Calculated properties

[hybrid DFT (HSE06)] TaNbMoP₃ [P3m1], hafnium atom occupying a tantalum lattice site (Hf_Ta), substitution level 1/4: density of states within about 0.4 eV of the Fermi level = 0.269 states/eV per atom
[DFT (r2SCAN)] PtCoGa [P1̄]: net magnetic moment = 0.56 μB per atom
[DFT-PBEsol] (110)-oriented VMn₂Co surface [Fm3̄m], film thickness 4.0 Å (remark: doubtful): spin polarisation near the Fermi level = -17.06 %, largest spin moment on one atom = 2.634 μB
[DFT-PBEsol] MgSc₄PtCu₂ [R3̄m]: elastic constant C33 = 149.9 GPa, elastic constant C44 = 29.31 GPa, Poisson's ratio (Hill average) = 0.325, longitudinal speed of sound in a polycrystal = 4.736 km/s, transverse speed of sound in a polycrystal = 2.411 km/s, elastic Debye temperature = 306.7 K
[r²SCAN+rVV10] (100)-oriented Mg₄AgCu surface [I422], film thickness 9.7 Å: surface energy = 1.19 J/m²
[vdW-DF-cx] WCoNi₂Si₅ [P3m1] (remark: doubtful: it includes the strain energy of another functional's geometry): formation energy = -0.28 eV per atom
[hybrid DFT (HSE06)] Cd4ZnTe5 [Cm]: lattice constant a = 15.19 Å, lattice constant b = 4.575 Å, lattice constant c = 11.23 Å, density = 5.634 g/cm³, mean distance to the nearest neighbour = 2.771 Å, β of the conventional cell = 119.4 °
[DFT (r2SCAN)] Y4CuIn [P21/m], (010) surface, 7.0 Å film: surface energy = 1.09 J/m²
[DFT-PBEsol] (110)-oriented CeSi₂ surface [I4₁/amd], film thickness 8.6 Å (remark: doubtful: the average over energy may be far from the value at the Fermi level itself, and can even change the other way): density of states within about 0.2 eV of the Fermi level = 2.099 states/eV per atom
[BEEF-vdW] CuFeI₄ [C2]: largest spin moment on one atom = 3.402 μB
[r²SCAN+SOC] NbWS₂Te₂, neutral sulfur-on-tellurium antisite defect (S_Te) (next to 2 Nb and 1 W) in a sheet, simulation box of 36 atoms (remark: doubtful): work function = 5.09 eV
[DFT-PBEsol] SrTeO₄ [C2/c] (remark: without LO-TO splitting): highest zone-center phonon frequency = 774 cm⁻¹
[DFT-PBEsol] (110)-oriented Mg₂Nb₂O₇ surface [C2/m], film thickness 10.4 Å: surface energy = 0.67 J/m²
[DFT (r2SCAN)] ZrAuZn₂, thin film exposing the (110) face, ~9 Å thick, outermost Zn replaced by Cd: density of states within about 0.2 eV of the Fermi level = 0.468 states/eV per atom
[DFT-PBEsol] Sc₃InAl₃N₇ [Cm], zirconium atom occupying a scandium lattice site (Zr_Sc) (site 3 of 3), substitution level 1/9: substitution energy = 1.07 eV
[mTASK] HfSn2Se6 [P-31m], sheet, 2 layers: calculated smallest direct gap = 1.443 eV
[DFT-PBEsol] Zr₅AgSn₃ [P6₃/mcm], neutral tin vacancy defect (Vac_Sn), 36-atom supercell, elemental reference states: formation energy = 3.25 eV
[r²SCAN+rVV10] Sn2PtSe6 [R-3], sheet, 1 layer: electron affinity = 4.65 eV
[hybrid DFT (HSE06)] NbTi2SiC4 [Pm]: calculated band gap = 0.00 eV
[hybrid DFT (HSE06)] La₃Au₈Al₃ [P1̄], neutral gold vacancy defect (Vac_Au) (site 3 of 4), simulation box of 28 atoms: density of states within about 0.4 eV of the Fermi level = 0.452 states/eV per atom
[revTPSS] Nb₂WGe₂ [P4/mbm]: density of states within about 0.4 eV of the Fermi level = 0.622 states/eV per atom
[DFT-PBEsol] BaRh₃Ge₂ [P6/mmm], strontium atom occupying a barium lattice site (Sr_Ba), substitution level 1/6: substitution energy = -0.17 eV
[DFT (r2SCAN)] SrLa2 [I4/mmm], (110) surface, 13.2 Å film: surface energy = 0.60 J/m²
[DFT (r2SCAN)] Ti₅Se₄ [I4/m], tin atom occupying a titanium lattice site (Sn_Ti) (7-fold site), substitution level 1/15: substitution energy = 3.19 eV